Simulation summary

OFR2 gives Au2Ba3P4Zn2 [P-3m1] a D(E) averaged from about 0.4 eV below to about 0.4 eV above EF of 0.170 states/eV per atom.
mBEEF predicts that Hf incorporated on the Co sublattice in L12 Co3Ta (1 in 24) has a D(E) averaged from about 0.4 eV below to about 0.4 eV above EF of 0.700 states/eV per atom.
DFT (PBEsol) gives a neutral Ir vacancy in Ti3Ir [Fm-3m] (32-atom cell) a D(E) averaged from about 0.4 eV below to about 0.4 eV above EF of 1.406 states/eV per atom.
r²SCAN+D3(BJ) predicts that a neutral Ti-on-Ga antisite defect in GaTi3 [Pm-3n] (32-atom cell) has a D(E) averaged from about 0.4 eV below to about 0.4 eV above EF of 1.183 states/eV per atom.
HSE06 hybrid DFT gives Fe incorporated on the Ni sublattice (11-fold site) in dinickel germanide [P63/mmc] (1 in 24) a D(E) averaged from about 0.4 eV below to about 0.4 eV above EF of 0.382 states/eV per atom, a spin polarisation in the vicinity of the Fermi level of 2.15 %, a total spin magnetic moment of the cell of 2.352 μB and a highest spin magnetic moment among all atomic sites of 2.712 μB.
HSE06 hybrid DFT gives Mg3Pt12Sc [P4/mmm] a D(E) averaged from about 0.4 eV below to about 0.4 eV above EF of 0.613 states/eV per atom.
r2SCAN meta-GGA predicts that Ag incorporated on the Cu sublattice in CuPd6Pt [P4/mmm] (1 in 4) has a D(E) averaged from about 0.4 eV below to about 0.4 eV above EF of 1.425 states/eV per atom.
r²SCAN+rVV10 gives Pt2SSe5Ta [Cm] a D(E) averaged from about 0.4 eV below to about 0.4 eV above EF of 0.432 states/eV per atom.
r2SCAN meta-GGA gives a neutral Sr-on-Pt antisite defect in Ca3PtSr [Pm-3m] (40-atom cell) a D(E) averaged from about 0.4 eV below to about 0.4 eV above EF of 0.686 states/eV per atom.
DFT (PBEsol) gives a neutral Ru-on-Ge antisite defect in BaGe2Ru2 [Fddd] (30-atom cell) a D(E) averaged from about 0.4 eV below to about 0.4 eV above EF of 0.480 states/eV per atom.
DFT (PBEsol) gives Al2Mo2Ti [P4/mbm] a D(E) averaged from about 0.4 eV below to about 0.4 eV above EF of 0.438 states/eV per atom.
r²SCAN+rVV10+SOC gives O6Ta3W [R3] a D(E) averaged from about 0.4 eV below to about 0.4 eV above EF of 0.506 states/eV per atom.